Simulation summary

According to r2SCAN+rVV10//rev-vdW-DF2, the reaction Al(N(CH3)2)(CH3)2* → Al(CH3)2* + N(CH3)2* on Al-terminated D023-ZrAl3(110) (remark: this method puts whole depositions too far uphill) has a ΔEr (each adsorbed species calculated separately) of -0.02 eV. According to HSE06 ΔSCF on r2SCAN+rVV10 geometries, a Mo atom (bonded to 6 F, and to N of the surface) of intact adsorbed MoF6 on pristine GaN(10-10) (surface coverage 1.01 nm⁻²) (remark: its lab check passed, but had no case like this; its calibration, in a metal, may not carry over; less sure, as electrons probably drifted into a level that the hole pulls down; functionals disagree widely; less sure for a transition metal in a compound) has a Mo 3d5/2 BE (vs. E_vac of the adsorbate-free surface, one-point calibration to experiment) of 239.00 eV. According to HSE06 ΔSCF on r2SCAN+rVV10 geometries, a surface O atom (bonded to 4 Mg, and to N of the adsorbate; 0.6 Å above the adsorbate-free surface's top heavy atom) beside reacted NF3 (split into FN (on Mg and O) and 2 × F (on Mg)) on pristine MgO(100) (surface coverage 0.71 nm⁻²) (remark: its lab check passed, but had no case like this; other products may be lower; less sure, as electrons probably drifted into a level that the hole pulls down) has an O 1s BE (vs. E_vac of the adsorbate-free surface, one-point calibration to experiment) of 539.18 eV and an oxygen 1s core-electron binding energy shift (ΔCEBE) from the same level in the substrate of 5.48 eV. According to r2SCAN ΔSCF, the nearest metal to an H on metal at an O vacancy holding one H (charge +1) in amorphous indium gallium zinc oxide with an atomic ratio of In:Ga:Zn = 2:1:1 (remark: not checked against measurements; a learned potential made the glass) has a Ga 2p ΔBE spread (1σ over the 8 selected sites that are Ga) of 0.24 eV. At the HSE06 level, F on O's site next to Ti on Hf's site in HfO2 [Pca21] (charge +2, spin 1/2, on the O site with 3 Hf at a mean 2.10 Å, about C1 symmetry, nucleus: O with 3 Hf at 2.05 to 2.17 Å, 2.78 Å from the atom with the most spin) (remark: the electron may be partly the host's own) shows a ¹⁷O principal hyperfine coupling constant (smallest in magnitude) of 0.32 MHz, a principal component of A(¹⁷O) with the second-largest magnitude of 0.48 MHz, a principal component of A(¹⁷O) with the largest absolute value of -13.1 MHz and a core-polarization contribution to the ¹⁷O isotropic hyperfine coupling constant of 3.67 MHz. According to LC-ωPBE-D3(BJ)/SMD//B3LYP-D4, H3PO4-mediated Sc–O bond scission in the Sc2O3 model cluster Sc(OH)2(H2O)-OSc(OH)2(H2O) in water (with 3 extra explicit water molecules and 1 M etchant, route where the new group first attaches to the metal) (remark: this method missed its lab check; the metal has fewer neighbors than in many solids, so may react far more easily than its film; the metal may hold too few waters; ωB97M-V's barriers on metals are below measured ones; forms with a further bridge, which can be much lower, were left out) has a ΔG‡(25 °C, largest rise from reactants or any earlier minimum, incl. off-path) of 47.0 kJ/mol and a common logarithm of the transition-state theory (TST) rate per bond per second in 1 molar etchant at 25 °C of 4.6. According to DD-PBE0 on HSE06 geometries, Sc(Si)-F(C) in 4H-carborundum (4H polytype, charge -1, spin 1/2, on the hexagonal site of Si and the quasi-cubic site of C, about Cs symmetry, nucleus: Sc with 1 F at 2.02 Å and 3 C at 2.13 to 2.17 Å, part of the defect and with the most spin) (remark: transition-metal guests' couplings missed their lab check) has an isotropic ⁴⁵Sc hyperfine coupling constant A_iso of 15.6 MHz and an axial anisotropic part b of the scandium-45 hyperfine tensor (A∥ = a + 2b) of 24.0 MHz. According to PBE0-D3(BJ)//ωB97X-D3(BJ), the gas-phase dissociative ionization e⁻ + Co(vtms)(CO)(NO) → Co(vtms)(CO) + NO⁺ + 2 e⁻ (vtms: vinyltrimethylsilane) (remark: not checked against measurements) has a reaction threshold energy from thermochemistry at 0 K of 11.53 eV. At the r2SCAN on r2SCAN+rVV10 geometries level, Te-substituted 2H-MoS2 (P63/mmc, 2.08% of S replaced, N_Te = 7.7×10²⁰ cm⁻³) (layered crystal in bulk form, neutral dopant superlattice, r2SCAN+rVV10 cell parameters of the undoped host, SOC excluded) (remark: not checked against measurements) shows a shift of the valence band maximum on doping, referenced to the host atomic cores of 0.008 eV, a Bloch character retained by the valence band edge of 99 %, a tellurium character of the valence band edge of 0.6 %, a ΔE_CBM (doped minus undoped, host cores aligned) of -0.025 eV, a band-unfolding weight of the CBM state of 98 % and a Te-projected weight of the conduction-band edge of 2.1 %. According to PBEsol on HSE06 geometries, H(i)-C(O) in bixbyite diindium trioxide [Ia-3] (charge 0, spin 1/2, about C1 symmetry, nucleus: In with 5 O at 2.15 to 2.26 Å, 1 C at 2.16 Å and 1 H at 2.41 Å, 2.16 Å from the atom with the most spin) (remark: this charge is never the stable one) has a CQ(¹¹⁵In) of -283 MHz and a site spin magnetisation (Voronoi-cell integration) of 0.012 electrons. According to optB88-vdW//rev-vdW-DF2, the Co(CO)2/CoAl(110) adsorption system (Al/Co-terminated, 13.2 Al/nm² preadsorbed) (in-plane cell area 0.91 nm²) (remark: the same calculation in rev-vdW-DF2 missed its lab check on clean surfaces; a ligand is bound by another atom than usual) has an E_ads − E_ads(clean surface), positive if weaker of -0.79 eV. At the LAK on r2SCAN geometries level, an In atom (bonded to 5 O at 2.09 to 2.17 Å) in amorphous In-Zn oxide (In:Zn = 2:1) (defect-free, quenched sample 4) (remark: such values missed their lab check, which had only other elements; a learned potential made the glass) shows a QCC C_Q for In-115 of 242 MHz. At the HSE06 + transition-state theory with a kT/h prefactor level, a Si dangling bond (backed by three Si, a centre of the Pb family) near the interface of HfO2-on-SiO2 double layer on Si(110) (0.6 Å into the Si from interface 4, the lower (110) face of Si against SiO2, total charge 0, reaction: Si• + H2 → Si-H + H) (remark: one path at one site in one model; the released atom ends up bonded, not free; this method missed its lab check) shows a log10 of the zero-point-energy-corrected forward reaction frequency in Hz (s⁻¹) at 125 °C of 2.1, a log10 of the zero-point-energy-corrected forward reaction frequency in Hz (s⁻¹) at 400 °C of 6.7, a log10(k_rev/s⁻¹) with zero-point energy correction at 125 °C of 2.9 and a log10(k_rev/s⁻¹) with zero-point energy correction at 400 °C of 7.2. At the r2SCAN level, an In atom (bonded to 5 O; 3.96 Å from the defect) at an O vacancy holding two H (charge 0; as two H on metals; the missing O was bonded to 1 In, 1 Ga and 1 Zn; nearest metals Ga at 1.7 Å, Zn at 2.0 Å, In at 2.6 Å, Zn at 3.0 Å and In at 3.6 Å) in InGaZnO4 (amorphous, low density, 5.24 g/cm³) (remark: such values missed their lab check, which had only other elements; a learned potential made the glass; includes a lasting rearrangement of the glass) shows a QCC C_Q for In-115 of 252 MHz and an asymmetry ηQ of the quadrupole coupling tensor of 0.26. At the RPBE on rescaled r2SCAN geometries level, a freestanding 0.36 nm (101) film of tetragonal Al3Ru2 [I4/mmm] (6 atomic planes, both surfaces truncated at the Al plane 0.58 Å above the next Al plane) (remark: not checked against measurements; partly reconstructed from the ideal cut) shows an excess energy with respect to bulk at 0 K with metallic aluminum as the reference for surplus atoms of 0.711 eV per atom and an excess energy normalised by nominal surface area (T = 0 K, extra atoms referred to aluminum metal) of 1.48 J/m2. According to r2SCAN, a Zn atom (with a share of the trapped electrons; neighbours O at 2.10, 2.12 and 2.14 Å; nearest metal Ga at 2.43 Å; 4.0 Å from the defect) at interstitial H (charge -1; as a hydroxyl; nearest metals Ga at 2.4 Å, Zn at 2.7 Å, Ga at 2.8 Å, Ga at 3.0 Å and Ga at 3.0 Å) in amorphous Ga-Zn oxide (Ga:Zn = 2:1) (remark: not checked against measurements; a learned potential made the glass; metals trap two of the electrons; without the cell's charged background, about 0.2 eV higher per unit of positive charge; with the core hole its sign may differ) has an initial-state chemical shift of the Zn 1s binding energy from its mean in the defect-free film of 0.65 eV and a defect-induced initial-state shift in the Zn 1s binding energy of the same atom of 0.50 eV. At the LC-ωPBE-D3(BJ)/SMD//B3LYP-D4 level, the reaction GeH2(GeH3)-GeH3 + OH⁻ (Ge-Ge cleavage, aqueous, Ge cluster model) (no further explicit waters, etchant at 1 mol/L, an alternative to the lowest path found, direct path with no adduct) (remark: this method missed its lab check; with so few waters the barrier may be far off; ωB97M-V's barriers for Ge and SiGe are far above those from measured etch rates) shows an activation free energy at 25 °C (largest rise from the reactants or any earlier minimum) of 89.5 kJ/mol. At the r2SCAN level, a free-standing 1.1 nm thick (100) film of CoSi [P213] (20 atomic layers, both faces Co/Si-terminated and cut 0.87 Å above the next Co/Si layer, with 5.2 N atoms/nm² adsorbed in an ordered layer on the top face) (remark: magnetic here, unlike the bulk, perhaps spuriously; the adsorbed layer is unstable against desorbing as molecules) shows a relaxed interlayer spacing d_1,2 (layers numbered from the top, negative as they have exchanged places) of -0.024 Å, a relaxed interlayer distance between layers 2 and 3 from the top of 0.449 Å and a relaxed interlayer distance between layers 3 and 4 from the top of 0.469 Å. According to LDA, AlN with dual cation substitution by Zn (16.7%) and Ti (16.7%) in the layered-hexagonal (h-BN-type) phase, layers held planar (in-plane lattice fixed to that of wurtzite (0001) at -3% biaxial strain, one Al32Zn8Ti8N48 special quasirandom structure) (remark: the same calculation in HSE06 missed its lab check) has a calculated bandgap energy (counting any defect levels) of 0.75 eV. According to RPBE ΔSCF on r2SCAN+rVV10 geometries, an N atom (bonded to 2 C and Zr) of intact adsorbed Zr(NMe2)4 on clean C54 TiSi2(001) surface (surface coverage 0.64 nm⁻²) (remark: its lab check passed, but had no case like this; the thin slab distorts; the surface is metastable, as it has a lower form; a bond of the surface opens; the hole is probably overscreened in this small cell; a charge-transfer final state, so the main line may lie higher) has a N 1s core-level binding energy relative to EF (calibrated against one experimental peak) of 398.20 eV. At the HSE06 level, a regular Si-Ge bond near the interface of SiO2 on Ge(001) (0.2 Å into the amorphous SiO2 from interface 2, total charge +1, reaction: Si-H-Ge → Si-Ge + H on a nearby anion) (remark: one path at one site in one model; an end point may not be fully relaxed; more than one step, with one saddle converged; not checked against measurements) shows a forward energy barrier of 1.16 eV. According to ωB97M-V/C-PCM//B3LYP-D4, HBr-mediated Mo–O bond scission in the MoO3 model cluster MoO2(OH)-OMoO2OH in water (via initial addition of the incoming ligand to the metal, 1 M etchant as a preformed complex, 3 added explicit waters) (remark: this method missed its lab check; includes the metal's uptake of water; the metal may hold too few waters; forms with a further bridge, which can be much lower, were left out) has a Gibbs energy change ΔG for forming the prereaction complex from the separated reactants at 25 °C of -24.8 kJ/mol, a ΔG of the intermediate vs. separated reactants (bond intact, new ligand other than H2O on the metal, 25 °C) of -29.2 kJ/mol and a ΔG of the product complex vs. separated reactants (25 °C) of 6.1 kJ/mol. According to HSE06 ΔSCF on r2SCAN+rVV10 geometries, an O atom (bonded to Ru; one of 2 alike) of intact adsorbed RuO4 on chlorinated rutile TiO2(110), with 2.6 terminal Cl and 2.6 bridging Cl per nm² (coverage 0.87 per nm²) (remark: not checked against measurements; less sure, as electrons probably drifted into a level that the hole pulls down) has a chemical shift ΔEb of the oxygen 1s binding energy relative to oxygen bonded to ruthenium in RuO4 vapour of -0.96 eV. At the G0W0@ωB97X-D3(BJ)//ωB97X-D3(BJ) level, gaseous SnHBr (name: bromohydridotin) shows a binding energy of occupied level 1, counted from the highest, with levels of like energy grouped of 9.2 eV.